Calculated properties

1. Y3Sc3In2N8 (space group Pm, monoclinic), Ge_In (site 1 of 2), substitution level 1/4: r2SCAN meta-GGA unit-cell parameter a 6.648 Å, unit cell dimension b 3.320 Å, unit-cell edge length c 9.974 Å, mean dopant-site bond length (CN = 6) 2.437 Å, lattice volume change on a per-atom basis 0.289 %
2. Hf2S (space group P-3m1, trigonal), (11-20) face, film thickness 10.3 Å: r²SCAN+SOC calculated band gap 0.00 eV